Computed values

CrZrN2 (space group C2/m, No. 12), parallel magnetic moments
functional: DFT-r2SCAN
total magnetic moment per atom: 0.65 μB/atom

CsMg2Cd2As3 (space group Pmmm, No. 47)
functional: PET-MAD-S 1.6 (machine-learned potential)
V/N: 27.3 Å3/atom

K3BiAs6Se12 (space group P-3, No. 147), +2% strain along the [1-100] axis, no transverse cell relaxation
functional: PET-OMAD-S+D3(BJ) (machine-learned potential)
strain-induced change in total energy: 1.598 meV atom⁻¹
uniaxial stress (+ tensile, − compressive): 0.980 GPa

Kr (krypton) (space group Fm-3m, No. 225), (111) in-plane biaxial strain of +1%
functional: PBEsol+D3(BJ)+SOC
remark: doubtful
orientationally averaged effective hole mass (harmonic average): 2.641 m0

MgLi2SiSe4 (space group I-42m)
functional: DFT-HSE06
absorption edge at α = 10 μm⁻¹: 4.315 eV
optical reflectance for 589 nm light: 14.41 %
optical constant n at 589 nm: 2.224
imaginary part of the refractive index at 589 nm: 0.000
optical constant n at 193 nm: 2.425
imaginary part of the refractive index at 193 nm: 1.317

PbHg5S2Te4 (space group P3m1)
functional: SG4
remark: without LO-TO splitting
highest optical phonon frequency at Γ: 243 cm^-1

SbNi2GaO6 (space group R3, No. 146)
functional: CAM-B3LYP
calculated minimum direct band gap: 6.413 eV
largest atomic spin magnetic moment: 1.705 μ_B

CoIr3Ge2 (space group P3m1, No. 156)
functional: DFT-r2SCAN
calculated energy gap: 0.00 eV

TiGeO4 (space group I-4, No. 82)
functional: vdW-DF2
elastic constant C33: 39.01 GPa
elastic constant C44: 5.67 GPa
Poisson's ratio νH in the Hill approximation: 0.152
longitudinal sound speed in the polycrystalline material: 3.138 km s⁻¹
speed of sound (shear waves, polycrystal): 2.010 km s⁻¹
Debye temperature ΘD from the average sound velocity: 238.8 K

CoAu5 (space group P4/mmm, No. 123), (001) in-plane biaxial strain of -0.75%
functional: EAM (force field)
V/N: 15.9 Å3/atom

Fe4IrIn5 (space group P4/mmm, No. 123)
functional: SevenNet-l3i5 (machine-learned potential)
remark: doubtful: it relaxed to a cell whose proportions differ from the given one's by over 8%
bulk modulus: 131 GPa

SrBiO3 (space group P21/c)
functional: DFT-r2SCAN
d_min(Bi–first shell): 2.129 Å
longest Bi bond length in the first coordination shell: 2.333 Å